First-principles data

Crystal & Symmetry & System & Theory & Result \\
\hline
ordered W₀.₈Mo₀.₂N & Cm & 4 GPa & revPBE & density of states N(E) averaged over approximately E_F ± 0.2 eV 0.536 states/eV per atom \\
Hf₂NbSe₆ & Immm & - & DFT-PBE & density of states N(E) averaged over approximately E_F ± 0.2 eV 0.796 states/eV per atom \\
Mo & Im-3m & +2.4% biaxial strain in the (001) plane, other dimensions held & DFT-PBE & density of states N(E) averaged over approximately E_F ± 0.2 eV 0.648 states/eV per atom; average Fermi velocity 7.453 10⁵ m/s; elastic strain energy 32.71 meV per atom; half-trace of the in-plane stress tensor (compression negative) 13.28 GPa \\
CrTiN₂ & P4/mmm & lattice fixed to that of CrZrN₂ & DFT (LDA) & density of states N(E) averaged over approximately E_F ± 0.2 eV 0.467 states/eV per atom; average Fermi velocity 4.408 10⁵ m/s; spin polarization P close to the Fermi level 8.33 %; highest spin moment of any atom 2.559 Bohr magnetons \\